| formula | system | method | remark | result |
|---|---|---|---|---|
| amorphous ternary oxide containing gallium and zinc in a mole ratio of 1 to 1 | Ga atom (bonded to 5 O; 3.19 Å from the defect) at an O vacancy with one H 2.4 Å away (charge -1; as H on metal; the missing O was bonded to 1 Ga and 2 Zn; the metals nearest to the vacant site are Ga at 1.4 Å, Zn at 1.6 Å, Zn at 1.7 Å, Ga at 3.3 Å and Ga at 3.4 Å) | r²SCAN | such values missed their lab check; a learned potential made the glass; metals trap two of the electrons | nuclear quadrupole coupling constant C_Q of ⁷¹Ga 19.3 MHz; quadrupolar asymmetry parameter η_Q 0.29 |
| amorphous In-Ga-Zn oxide (In:Ga:Zn = 1:4:1) | Ga atom (bonded to 4 O; 2.87 Å from the defect) at interstitial H (charge -1; as H on metal; nearest metals Ga at 1.6 Å, Zn at 1.8 Å, Ga at 2.8 Å, Ga at 2.9 Å and Ga at 3.0 Å) | r²SCAN | such values missed their lab check; a learned potential made the glass; usually not the lowest form at this charge | nuclear quadrupole coupling constant C_Q of ⁷¹Ga 12.2 MHz; quadrupolar asymmetry parameter η_Q 0.84 |
| amorphous In-Ga-Zn-O (In:Ga:Zn = 3:2:1) | Ga atom (bonded to 5 O; 3.55 Å from the defect) at interstitial H (charge -1; as H on metal; nearest metals Zn at 1.7 Å, Zn at 1.8 Å, Ga at 3.1 Å, Zn at 3.1 Å and Ga at 3.2 Å) | LAK on r²SCAN geometries | such values missed their lab check; a learned potential made the glass; usually not the lowest form at this charge | nuclear quadrupole coupling constant C_Q of ⁷¹Ga -6.2 MHz |
| InGaZnO4 quenched into the amorphous state at 3 K ps⁻¹ | Ga atom (bonded to 5 O; 3.00 Å from the defect) at an O vacancy holding one H (charge -1; as H on metal; the missing O was bonded to 2 Ga and 2 Zn; nearest metals Ga at 1.6 Å, Zn at 1.7 Å, Zn at 2.0 Å, Ga at 2.5 Å and Zn at 3.4 Å) | LAK on r²SCAN geometries | such values missed their lab check; a learned potential made the glass; it may ionize in a larger cell; metals trap two of the electrons, and in HSE06 such forms are almost never as stable as charge +1 | nuclear quadrupole coupling constant C_Q of ⁷¹Ga -15.9 MHz |
| amorphous In-Ga-Zn-O (In:Ga:Zn = 2:1:3) | Ga atom (bonded to 4 O at 1.81 to 1.88 Å), non-defective cell, melt-quench realization 5 | r²SCAN with semicore states | such values missed their lab check; a learned potential made the glass | nuclear quadrupole coupling constant C_Q of ⁷¹Ga -20.1 MHz |
| amorphous ternary oxide containing indium and gallium in a mole ratio of 1 to 1 | Ga atom (bonded to 5 O; 3.80 Å from the defect) at an O vacancy (charge +2; the missing O was bonded to 1 In and 2 Ga; nearest metals Ga at 1.8 Å, Ga at 2.3 Å, In at 2.5 Å, In at 3.1 Å and In at 3.4 Å) | LAK on r²SCAN geometries | such values missed their lab check; a learned potential made the glass | nuclear quadrupole coupling constant C_Q of ⁷¹Ga 13.0 MHz |
| amorphous ternary oxide containing indium and gallium in a mole ratio of 1 to 5 | Ga atom (bonded to 4 O; 3.63 Å from the defect) at an O vacancy (charge 0; the missing O was bonded to 1 In and 2 Ga; nearest metals Ga at 1.3 Å, Ga at 1.8 Å, In at 2.4 Å, Ga at 3.3 Å and Ga at 3.6 Å) | HSE06 on r²SCAN geometries | such values missed their lab check; a learned potential made the glass | nuclear quadrupole coupling constant C_Q of ⁷¹Ga 11.3 MHz |
| amorphous Ga-Zn oxide (Ga:Zn = 2:1) | Ga atom (bonded to 4 O; 3.27 Å from the defect) at an O vacancy (charge +2; the missing O was bonded to 2 Ga and 1 Zn; nearest metals Zn at 2.4 Å, Ga at 2.5 Å, Ga at 2.8 Å, Ga at 2.9 Å and Zn at 3.3 Å) | HSE06 on r²SCAN geometries | such values missed their lab check; a learned potential made the glass | nuclear quadrupole coupling constant C_Q of ⁷¹Ga -14.3 MHz |
| amorphous Ga-Zn oxide (Ga:Zn = 5:1) | Ga atom (bonded to 4 O; 3.73 Å from the defect) at an O vacancy (charge 0; the missing O was bonded to 3 Ga; nearest metals Ga at 1.6 Å, Ga at 1.6 Å, Ga at 2.9 Å, Zn at 3.7 Å and Ga at 3.7 Å) | r²SCAN | such values missed their lab check; a learned potential made the glass | nuclear quadrupole coupling constant C_Q of ⁷¹Ga 10.4 MHz; quadrupolar asymmetry parameter η_Q 0.55 |
| amorphous In-Ga-Zn-O (In:Ga:Zn = 1:3:2) | Ga atom (bonded to 5 O; 3.01 Å from the defect) at an O vacancy (charge +2; the missing O was bonded to 3 Ga and 1 Zn; nearest metals Ga at 2.1 Å, Ga at 2.3 Å, Ga at 2.3 Å, Zn at 2.4 Å and Ga at 3.0 Å) | r²SCAN | such values missed their lab check; a learned potential made the glass | nuclear quadrupole coupling constant C_Q of ⁷¹Ga -20.7 MHz; quadrupolar asymmetry parameter η_Q 0.16 |
| amorphous In-Ga-Zn oxide (In:Ga:Zn = 2:3:1) | Ga atom (bonded to 4 O at 1.83 to 1.86 Å) (the 3rd highest in coupling of 3 such), defect-free, quenched sample 7 | r²SCAN with semicore states | such values missed their lab check; a learned potential made the glass | nuclear quadrupole coupling constant C_Q of ⁷¹Ga -8.3 MHz |
| amorphous ternary oxide containing indium and gallium in a mole ratio of 1 to 2 | Ga atom (bonded to 4 O; 3.46 Å from the defect) at an O vacancy holding two H (charge +2; as one H on metal and a hydroxyl; the missing O was bonded to 3 Ga; nearest metals Ga at 1.8 Å, Ga at 2.3 Å, Ga at 2.7 Å, Ga at 3.0 Å and Ga at 3.0 Å) | r²SCAN | such values missed their lab check; a learned potential made the glass | nuclear quadrupole coupling constant C_Q of ⁷¹Ga -16.8 MHz; quadrupolar asymmetry parameter η_Q 0.53 |
| amorphous ternary oxide containing gallium and zinc in a mole ratio of 1 to 5 | Ga atom (bonded to 4 O; 3.52 Å from the defect) at interstitial H (charge -1; as a hydroxyl; nearest metals Zn at 2.3 Å, Zn at 2.5 Å, Zn at 2.8 Å, Zn at 3.0 Å and Zn at 3.4 Å) | HSE06 on r²SCAN geometries | such values missed their lab check; a learned potential made the glass; metals trap two of the electrons, and in HSE06 such forms are almost never as stable as charge +1; includes a lasting rearrangement of the glass | nuclear quadrupole coupling constant C_Q of ⁷¹Ga 14.9 MHz |
| amorphous In-Ga-Zn-O (In:Ga:Zn = 4:1:1) | Ga atom (bonded to 5 O; 2.71 Å from the defect) at interstitial H (charge +1; as a hydroxyl; nearest metals Ga at 2.7 Å, Ga at 2.7 Å, In at 2.8 Å, In at 2.8 Å and In at 3.0 Å) | r²SCAN | such values missed their lab check; a learned potential made the glass; the sign means little, as η is near 1 | nuclear quadrupole coupling constant C_Q of ⁷¹Ga 12.4 MHz; quadrupolar asymmetry parameter η_Q 0.92 |
| amorphous In-Ga oxide (In:Ga = 2:1) | Ga atom (neighbours O at 1.88, 1.89, 1.90 and 2.00 Å; H at 1.77 Å; nearest metal In at 2.96 Å; 1.77 Å from the defect) at interstitial H (charge -1; as H on metal; nearest metals Ga at 1.8 Å, In at 1.9 Å, Ga at 2.5 Å, Ga at 2.9 Å and Ga at 3.1 Å) | r²SCAN | such values missed their lab check; a learned potential made the glass; usually not the lowest form at this charge | nuclear quadrupole coupling constant C_Q of ⁷¹Ga -11.3 MHz; quadrupolar asymmetry parameter η_Q 0.48 |
| Ga2O3 in the amorphous state | Ga atom (bonded to 4 O; to 5 O without the defect; 3.56 Å from the defect) at interstitial H (charge -1; as a hydroxyl; nearest metals Ga at 2.4 Å, Ga at 2.4 Å, Ga at 2.9 Å, Ga at 3.3 Å and Ga at 3.4 Å) | HSE06 on r²SCAN geometries | such values missed their lab check; a learned potential made the glass; metals trap two of the electrons; includes a lasting rearrangement of the glass | nuclear quadrupole coupling constant C_Q of ⁷¹Ga 7.3 MHz |
| amorphous In-Ga-Zn-O (In:Ga:Zn = 1:3:6) | Ga atom (bonded to 4 O; 2.89 Å from the defect) at interstitial H (charge -1; as H on metal; nearest metals Zn at 1.6 Å, Zn at 1.9 Å, Zn at 2.7 Å, Ga at 2.9 Å and Zn at 3.3 Å) | r²SCAN | such values missed their lab check; a learned potential made the glass; usually not the lowest form at this charge; includes a lasting rearrangement of the glass | nuclear quadrupole coupling constant C_Q of ⁷¹Ga 16.6 MHz; quadrupolar asymmetry parameter η_Q 0.43 |
| amorphous In-Ga-Zn-O (In:Ga:Zn = 5:1:3) | Ga atom (bonded to 4 O; 3.70 Å from the defect) at an O vacancy with one H 2.4 Å away (charge -1; as H on metal; the missing O was bonded to 2 In, 1 Ga and 1 Zn; the metals nearest to the vacant site are In at 1.5 Å, In at 1.8 Å, Zn at 2.6 Å, Ga at 2.9 Å and Zn at 3.7 Å) | LAK on r²SCAN geometries | such values missed their lab check; a learned potential made the glass; it may ionize in a larger cell; metals trap two of the electrons, and in HSE06 such forms are almost never as stable as charge +1 | nuclear quadrupole coupling constant C_Q of ⁷¹Ga -8.6 MHz |
| amorphous In-Ga-Zn oxide (In:Ga:Zn = 10:1:1) | Ga atom (bonded to 5 O; 3.50 Å from the defect) at interstitial H (charge -1; as H on metal; nearest metals In at 1.8 Å, Zn at 2.7 Å, In at 2.9 Å, In at 3.3 Å and Ga at 3.3 Å) | r²SCAN | such values missed their lab check; a learned potential made the glass; the structure isn't a minimum in HSE06; usually not the lowest form at this charge | nuclear quadrupole coupling constant C_Q of ⁷¹Ga 22.5 MHz; quadrupolar asymmetry parameter η_Q 0.49 |
| amorphous In-Ga-Zn-O (In:Ga:Zn = 3:1:1) | Ga atom (bonded to 4 O; 3.63 Å from the defect) at an O vacancy (charge +2; the missing O was bonded to 1 In, 1 Ga and 1 Zn; nearest metals In at 2.1 Å, Ga at 2.1 Å, Zn at 2.4 Å, In at 3.2 Å and Ga at 3.3 Å) | HSE06 on r²SCAN geometries | such values missed their lab check; a learned potential made the glass | nuclear quadrupole coupling constant C_Q of ⁷¹Ga 17.4 MHz |
| amorphous In-Ga-Zn-O (In:Ga:Zn = 2:1:1) | Ga atom (bonded to 4 O; 3.70 Å from the defect) at interstitial H (charge +1; as a hydroxyl; nearest metals Zn at 2.6 Å, In at 2.7 Å, In at 3.0 Å, In at 3.0 Å and In at 3.0 Å) | LAK on r²SCAN geometries | such values missed their lab check; a learned potential made the glass; includes a lasting rearrangement of the glass; the sign means little, as η is near 1 | nuclear quadrupole coupling constant C_Q of ⁷¹Ga 11.8 MHz |
| amorphous ternary oxide containing gallium and zinc in a mole ratio of 1 to 2 | Ga atom (bonded to 4 O; 3.55 Å from the defect) at an O vacancy holding two H (charge +2; as one H on metal and a hydroxyl; the missing O was bonded to 1 Ga and 3 Zn; nearest metals Zn at 1.7 Å, Zn at 2.0 Å, Zn at 2.9 Å, Ga at 3.0 Å and Zn at 3.1 Å) | r²SCAN | such values missed their lab check; a learned potential made the glass; includes a lasting rearrangement of the glass; the sign means little, as η is near 1 | nuclear quadrupole coupling constant C_Q of ⁷¹Ga -8.4 MHz; quadrupolar asymmetry parameter η_Q 0.98 |